Crystal, Symmetry, Case, expt., Theory, Remark, Result
chalcopyrite CdGeAs2, I-42d, -, formation enthalpy -64.8 kJ/mol, PET-OMat-S (machine-learned potential), -, enthalpy of formation -0.08 eV atom⁻¹
Zn2PBr, R3m, "ultrathin sheet, 2-layer slab", -, r²SCAN, -, VBM depth below vacuum 4.25 eV
AlAs, -, "(110)-cut slab, thickness ≈ 12 Å, N substituted for the outermost As", -, PBE, doubtful, WF 4.58 eV
rocksalt PbTe, -, "(110) face, 11.4 Å thin film", PbTe (Fm-3m): ionisation energy 4.9 eV (photoemission threshold), revPBE, -, VBM depth below vacuum 4.42 eV